the RuCl2(CO)2* fragmentation step giving RuCl2(CO)* + CO* on an Ru(0001) slab was studied in RPBE//rev-vdW-DF2 (remark: this method puts whole depositions too far uphill), where its reaction energy (each species adsorbed separately) equals 0.26 eV.
A Ga atom (bonded to 4 O; 2.71 Å from the defect) at an O vacancy (charge +2; the missing O was bonded to 1 In and 2 Zn; nearest metals In at 2.2 Å, Zn at 2.4 Å, Zn at 2.5 Å, Ga at 2.7 Å and Ga at 2.8 Å) in amorphous form of InGaZnO4 was studied in r2SCAN (remark: such values missed their lab check; a learned potential made the glass), where its quadrupole coupling C_Q of ⁷¹Ga equals 25.1 MHz and its field-gradient asymmetry η equals 0.35.
Within r2SCAN+rVV10, the band of the P-H stretch of PH2 bonded to Si (2 modes per cell) at the reacting site after the step PH3(g) → PH2* + H* (at two bonded surface atoms (bare Si and bare Si)) on otherwise hydrogen-covered silicon (110) face (1.3 nm² supercell) (remark: not checked against measurements; this method's intensities are noisy on Si and Ge, and weak ones by twofold or more; the product may have lower forms) is found to have an infrared intensity (per cell, field normal to the surface) of 0.8 km/mol.
Within r2SCAN+rVV10, the reaction Si-O + NH3 → Si-NH2 + H-O of one molecule with one Si-O bond in amorphous SiO2 (at one 1.61 Å bond picked as typical, with the attacked Si bonded to 4 O, and the leaving O to 2 Si at an angle of 158° to the bond) (remark: barely checked against measurements; a learned potential made the glass; probably about 0.2 eV too low, to judge by coupled cluster on molecules) is found to have a transition-state energy (relative to the free gas and the empty glass) of 1.70 eV.
Within r2SCAN+rVV10//rev-vdW-DF2, SiH2Br2(ads) → SiH2Br(ads) + Br(ads) on Si-terminated Mo3Si(110) (remark: the same calculation in rev-vdW-DF2 missed its lab check; it probably has a faster way to split) is found to have an activation barrier from the adsorbed reactant of 0.23 eV and an energy of the transition state relative to the gas-phase reactant of -1.56 eV.
The etch step (*N)2SiF2 + NH3(g) → (*N)SiF2(NH2) + *NH (NH3 breaking the Si-N back bond; once the site has reacted with 1 HF; the site also has a dative bond to *NH2) on β-Si3N4(0001) with 6.0 NH2 and 6.0 NH per nm² (1.50 nm² cell) was studied in r2SCAN+rVV10 (remark: this method missed its lab check on barriers), where its activation barrier (from the adsorbed state) equals 1.47 eV and its transition-state energy (relative to the separated reactants) equals 1.03 eV.
EtSH adsorbed on AlN(0001), with NH2 on three in four of the top Al atoms and NH3 on the rest (intact molecule, surface coverage 1.00 nm^-2) was studied in rev-vdW-DF2//r2SCAN+rVV10 (remark: not checked against measurements; the slab has an unscreened polarization field), where its adsorption energy (negative if bound) equals -0.35 eV.
Within rev-vdW-DF2, one silver atom incorporated on the titanium sublattice of C54-type TiSi2 at 4.7 Å below the silicon-terminated (111) face (shortest axis a, longest axis c) (remark: the clean surface is partly reconstructed) is found to have a height of Ag above the clean surface's top atoms of -4.77 Å, a displacement of Ag from the lattice site of 0.09 Å, a distance from Ag to the nearest Si of 2.59 Å, a distance from Ag to the nearest Ti of 3.15 Å, a Bader charge of Ag of -0.33 e and a largest displacement of a host atom of 0.20 Å.
SrAg2Ge2 in I4/mmm (r²SCAN geometry) was studied in HSE06, where its ballistic conductance per area (across the (001) plane) equals 0.534 ×10¹⁵ S/m², its ballistic conductance per area (across the (100) plane) equals 0.423 ×10¹⁵ S/m², its ballistic conductance per area (across the (110) plane) equals 0.429 ×10¹⁵ S/m², its ballistic conductance per area (across the (101) plane) equals 0.443 ×10¹⁵ S/m² and its ballistic conductance per area (across the (111) plane) equals 0.434 ×10¹⁵ S/m².
an antipolar Pbca ZrO2 (100) slab in vacuum (6 cation layers) (Miller indices based on a 10.1 × 5.3 × 5.1 Å unit cell, replacement of 3 O with 2 N, 1 such per 27 Å² cell on each surface) was studied in r2SCAN on r2SCAN+rVV10 geometries (remark: not checked against measurements), where its surface energy (mean of both faces, relative to the crystal and free NH3 and H2O at 0 K) equals 4.9 J/m2, its energy relative to the bulk monoclinic (P21/c) phase and free NH3 and H2O at 0 K equals 1390.3 meV per cation, its energy of the crystal that it was cut from relative to the bulk monoclinic (P21/c) phase equals 39.8 meV per cation, its energy change from the bare film (per 3 O replaced by 2 N, taking up NH3 and giving off H2O, negative if favorable) equals 4.966 eV and its magnitude of the difference between its faces' vacuum levels equals 0.00 eV.
a free-standing (011) film of 8 cation layers cut from polar orthorhombic (Pca21) HfO2 (polar axis c, at -3% biaxial strain, with 1 × (OH⁻ added on the positive face and H⁺ added on the negative face) per 35 Å² cell) was studied in r2SCAN+rVV10 (remark: not checked against measurements; it may have no barrier to the lower form; only metastable), where its polar displacement in the film's middle as a share of the bulk's (along the bulk's direction) equals 105 %, its polar displacement of the cations relative to the anions in the film's middle (in-plane magnitude) equals 0.215 Å and its polar displacement of the cations relative to the anions in the film's middle (toward the positive face) equals 0.236 Å.
Within PBE0-D3(BJ)//ωB97X-D3(BJ), gaseous Ti(OEt) (name: ethoxotitanium) (remark: not checked against measurements; a ground state's spin is unsure) is found to have a vertical ionization energy of 6.23 eV, an adiabatic ionization energy of 6.03 eV, a vertical electron affinity of 0.56 eV and an adiabatic electron affinity of 0.61 eV.
Within transition-state theory with Eckart tunneling on r2SCAN-D4//ωB97X-D3(BJ), the reaction of SiH(CH3)3 with SiH4 to form CH3Si(CH3)2SiH3 and H2 in the gas phase (remark: not checked against measurements) is found to have a log10 of the rate constant in cm³ molecule⁻¹ s⁻¹ (100 °C, high-pressure limit) of -51.4, a log10 of the rate constant in cm³ molecule⁻¹ s⁻¹ (200 °C, high-pressure limit) of -43.2, a log10 of the rate constant in cm³ molecule⁻¹ s⁻¹ (300 °C, high-pressure limit) of -37.8 and a log10 of the rate constant in cm³ molecule⁻¹ s⁻¹ (400 °C, high-pressure limit) of -33.9.
The reaction Mo(NtBu)2(NMe2)2 → Mo(NtBu)(NMe2)2* + NtBu* (Mo(NtBu)2(NMe2)2 = bis(tert-butylimido)bis(dimethylamido)molybdenum) on bare molybdenum(110) (1.54 nm² surface unit cell) was studied in rev-vdW-DF2//r2SCAN+rVV10 (remark: r2SCAN+rVV10 missed its lab check on barriers), where its activation barrier (from the adsorbed state) equals 0.46 eV and its transition-state energy (relative to the separated reactants) equals -4.20 eV.
Within PBE0-D3(BJ)/SMD//B3LYP-D4, the aqueous Si(OH)3-OSiH3 + H3PO4 + H3O⁺ reaction (Si–O cleavage, SiO2 cluster model) (associative route in 1 M pre-associated etchant with 3 extra explicit solvent waters) (remark: this method missed its lab check) is found to have a Gibbs energy of the product complex relative to the separated reactants (25 °C) of 22.5 kJ/mol.
V(Si) in 4H-SiC (4H polytype, charge -2, spin 1, on the quasi-cubic site of Si, about Cs symmetry, nucleus: Si with 4 C at 1.82 to 1.91 Å, 3.68 Å from the atom with the most spin, mean of 4 alike) was studied in PBEsol on HSE06 geometries (remark: not fully relaxed), where its net spin on the atom (in its Voronoi cell) equals 0.011 electrons.
Within rev-vdW-DF2, Rh(cyclo[C(CHCH3)CHCHCHCH])(chd) adsorbed on Rh(111) (chd: 1,3-cyclohexadiene) is found to have a net Bader charge on the adsorbate of -0.16 e, a work function change on adsorption (one adsorbate per 1.57 nm²) of -1.20 eV and a highest harmonic wavenumber of the adsorbate of 3048 cm-1.
The reaction Si2H6(g) → SiH3* + SiH3* (dissociative adsorption) at the two atoms of one dimer (bare Si and bare Si) on Si(001)-2×1 with H background coverage around the reaction site and one Ge surface atom at the nearest like site not bonded to that site (surface cell area 2.36 nm²) was studied in transition-state theory on r2SCAN+rVV10 (remark: this method missed its lab check on barriers), where its log10 of the rate constant of crossing the barrier in s⁻¹ (from the adsorbed state, 800 °C) equals 10.0 and its log10 of the rate constant of crossing the barrier in s⁻¹ (from the adsorbed state, 1000 °C) equals 10.3.
A surface Ir atom (bonded to 2 H and 9 Ir; 1.1 Å below the adsorbate-free surface's top heavy atom) beside reacted H2 (split into 2 × H (on Ir)) on Ir(111), with a quarter layer of O in fcc hollows (2×2) (coverage 0.98 per nm²) was studied in PBEsol ΔSCF on r2SCAN+rVV10 geometries (remark: other products may be lower), where its core-level Ir 4f7/2 binding energy (from the Fermi level, calibrated to one measured line) equals 60.48 eV and its core-level Ir 4f7/2 binding-energy shift (relative to the substrate's own line) equals -0.33 eV.
the gas-phase dissociative electron attachment e⁻ + SbMe2(NCO) → SbMe2 + NCO⁻ was studied in ωB97M-V//ωB97X-D3(BJ) (remark: not checked against measurements), where its thermochemical threshold energy at 0 K equals 0.01 eV.
Within a collision-limit estimate on CCSD(T)//PBE0-D3(BJ), the gas-phase reaction MoCl4(NH2) → MoCl3(NH2) + Cl (remark: not checked against measurements) is found to have a log10 of an upper bound on the high-pressure rate constant in s⁻¹ (200 °C) of -8.5, a log10 of an upper bound on the high-pressure rate constant in s⁻¹ (300 °C) of -4.0 and a log10 of an upper bound on the high-pressure rate constant in s⁻¹ (400 °C) of -0.7.